Compound & Symmetry & System & Theory & Calculated smallest direct gap [eV] & Median energy of the optical transitions [eV] & Energy relative to the unstrained cell [meV/atom] & Mean in-plane stress, positive in tension [GPa] \\
\hline
ScBiO4 & Cmmm & +1% biaxial strain in the (010) plane, other dimensions held & HSE & 1.674 & 8.329 & 3.524 & 4.856 \\